DFT results

Ca6La6ScGa6Al6Hf6SbO48(02-21) [R-3, No. 148]
functional: r2SCAN
surface energy: 1.50 J/m²

Ag2Hg [Immm, No. 71]
functional: r²SCAN+rVV10
mean atomic volume: 18.3 Å^3/atom

HfOS [P213]
functional: HSE06
calculated minimum direct band gap: 4.78 eV
calculated density: 8.22 g/cm^3
formation energy with respect to competing phases: 2 meV per atom

Bi2Ga2Te5 [P-3m1, No. 164]
functional: HSE06
calculated minimum direct band gap: 0.60 eV